Calculated properties

Compound, Space group, System, Theory, Result
La₂SbO₂, #139, -, r²SCAN, volume 23 Å^3/atom
B2 RuSc, -, -, PBE, magnetic moment 0.0 Bohr magnetons per atom
"Ge impurity in strained Si(001) under Sb (ε = −4%, Δμ_Sb = −0.04 eV)", -, -, r2SCAN, specific surface energy 0.399 J/m2; surface-clearing potential -0.942 eV; separation from the nearest phase boundary 0.90 eV; energy change upon segregation ΔE_seg -0.0548 eV
Al₂Pt₂RaLi, #65, "(010) surface, differently terminated", r2SCAN+rVV10, surface formation energy 0.8 J/m2
"CuI (dopant: Na, doping density: 10^16/cm³, growth: 350 °C at anion share 0.69)", -, -, HSE (33% exact exchange) defect energies in mass action, log10 of the free hole concentration p in cm⁻³ 19.93; log10 of the solubility limit in cm⁻³ 14.64; supersaturation expressed as a chemical potential difference 0.169 eV
InCo₂Zr₂, #127, -, r²SCAN, D_calc 7.91 g/cm3; energy relative to competing phases -1 meV atom⁻¹; cohesive energy E_c 4.99 eV/atom; N(E_F) 0.74 per eV per atom
Li2BaCaH6, Cm, -, r²SCAN, hydrogenic donor binding energy 34.86 meV; effective donor Bohr radius a_D 12.6 Å; ε_static (point-charge screening) 16.3
KRbSi₂H₆, #166, -, r²SCAN, D_calc 1.59 g/cm3; energy relative to competing phases 26 meV atom⁻¹; cohesive energy E_c 2.66 eV/atom